1. C20H14CdN16S2 (P-1): r²SCAN+rVV10 volume 11 Å³/atom
2. AuYSrTeSe2 (Cmcm, #63): r²SCAN+rVV10 volume 27 Å³/atom
3. strontium tin nitride (Sr3SnN) (C2/m, #12): r²SCAN+rVV10 volume 30 Å³/atom
4. Ti6Sb2S (P-62m, #189): r²SCAN volume 17 Å³/atom
5. HfZr2Ru3 (P4/mmm): r²SCAN volume 17 Å³/atom
6. Ti6GaAl (P-6m2): r²SCAN volume 16 Å³/atom
7. LaAgZnGe2 (I-4m2): r²SCAN volume 20 Å³/atom
8. AcSbO2Se (Cmcm, #63): r²SCAN volume 20 Å³/atom